{"compound": "palladium(111) on a titanium nitride (001) substrate", "method": "r²SCAN+rVV10", "metal–substrate distance [angstrom]": 2.29}
{"compound": "Ni(001) on Sr-ended SrHfO3(101) (orthorhombic perovskite structure)", "method": "r²SCAN+rVV10", "metal–substrate distance [angstrom]": 2.25}
{"compound": "Na(110) on ZrO2(100) (polar orthorhombic hafnia structure)", "method": "r²SCAN+rVV10", "metal–substrate distance [angstrom]": 1.46}
{"compound": "Cu(001) on CaO(001) (rock salt structure)", "method": "r²SCAN+rVV10", "metal–substrate distance [angstrom]": 2.50}
{"compound": "Sn(100) on Hf-ended SrHfO3(010) (orthorhombic perovskite structure)", "method": "r²SCAN+rVV10", "metal–substrate distance [angstrom]": 2.35}
{"compound": "tin(100) on a rutile-type titanium dioxide (101) substrate", "method": "r²SCAN+rVV10", "metal–substrate distance [angstrom]": 2.38}
{"compound": "nickel(001) on a tin dioxide (101) substrate", "method": "r²SCAN+rVV10", "metal–substrate distance [angstrom]": 1.37}
{"compound": "platinum(001) on a baddeleyite-type hafnium oxide (111) substrate", "method": "r²SCAN+rVV10", "metal–substrate distance [angstrom]": 1.78}
{"compound": "Au(001) on SnO2(110) (rutile structure)", "method": "r²SCAN+rVV10", "metal–substrate distance [angstrom]": 1.82}
{"compound": "zinc(0001) on a magnesium tungstate (−111) substrate", "method": "r²SCAN+rVV10", "metal–substrate distance [angstrom]": 2.36}
{"compound": "lead(111) on a rutile-type germanium dioxide (101) substrate", "method": "r²SCAN+rVV10", "metal–substrate distance [angstrom]": 2.24}
{"compound": "platinum(111) on a BaO-ended barium zirconate (001) substrate", "method": "r²SCAN+rVV10", "metal–substrate distance [angstrom]": 2.52}
{"compound": "tungsten(110) on a polar orthorhombic hafnia-type hafnium oxide (110) substrate", "method": "r²SCAN+rVV10", "metal–substrate distance [angstrom]": 2.05}
{"compound": "chromium(110) on an yttrium oxyfluoride (0001) substrate", "method": "r²SCAN+rVV10", "metal–substrate distance [angstrom]": 1.84}
{"compound": "cobalt(0001) on a baddeleyite-type hafnium oxide (−111) substrate", "method": "r²SCAN+rVV10", "metal–substrate distance [angstrom]": 1.47}
{"compound": "Mo(110) on ZrO2(001) (baddeleyite structure)", "method": "r²SCAN+rVV10", "metal–substrate distance [angstrom]": 1.53}
{"compound": "gold(111) on a Ti-ended calcium titanate (010) substrate", "method": "r²SCAN+rVV10", "metal–substrate distance [angstrom]": 2.32}
{"compound": "bismuth(0001) on a lithium metasilicate (100) substrate", "method": "r²SCAN+rVV10", "metal–substrate distance [angstrom]": 3.10}
{"compound": "silver(111) on a niobium pentoxide (110) substrate", "method": "r²SCAN+rVV10", "metal–substrate distance [angstrom]": 2.25}
{"compound": "Ag(001) on YOF(0001) (rhombohedral oxyfluoride structure)", "method": "r²SCAN+rVV10", "metal–substrate distance [angstrom]": 2.59}
{"compound": "molybdenum(110) on an anatase-type titanium dioxide (001) substrate", "method": "r²SCAN+rVV10", "metal–substrate distance [angstrom]": 1.38}
{"compound": "Pb(111) on CaF2(111) (fluorite structure)", "method": "r²SCAN+rVV10", "metal–substrate distance [angstrom]": 3.16}
{"compound": "indium(101) on a zinc oxide (11−20) substrate", "method": "r²SCAN+rVV10", "metal–substrate distance [angstrom]": 2.12}
{"compound": "iron(110) on a lithium oxide (111) substrate", "method": "r²SCAN+rVV10", "metal–substrate distance [angstrom]": 2.48}